Computed values

r2SCANh gives the scandium indium oxide ScIn₃O₆ (space group R3̄) a calculated band gap of 3.37 eV.
r2SCAN predicts that the strontium lead tantalum nitride Sr₄PbTaN₃ (space group P2₁) has a magnetic moment of 0.00 μ_B/atom.
r2SCAN+rVV10 predicts that Cd₆ClHS₇Zn (space group Pmn2₁) has a D_calc of 4.43 g/cm³, a signed distance to the hull of all other phases (positive above) of 28 meV per atom and a cohesive energy of the solid of 2.97 eV per atom.
r2SCAN gives Rb3Ta2As4O12I (space group R-3) a bulk elastic modulus of 25 GPa.